First-principles data

We ran LDA on orthorhombic GaNb (Cmcm, #63) and found that its D(E) averaged from about 0.2 eV below to about 0.2 eV above EF is 0.264 states/eV per atom and its average electron speed at the Fermi level is 4.565 10⁵ m/s.
When rhombohedral Li2KP (R-3m, #166) is calculated with r2SCAN, the atomic volume is 21.9 A^3/atom.
When monoclinic PbCdSr2S4 (P2/m, #10) is calculated with DD-r²SCANH, the computed smallest direct gap is 3.432 eV.
When tetragonal Al2Ir2La (I4/mmm, #139) (same cell size and shape as LaIr2Ga2) is calculated with r2SCAN, the mean nearest-neighbor separation is 2.622 Å and the Al-site bond length averaged over the 5 nearest neighbours is 2.508 Å.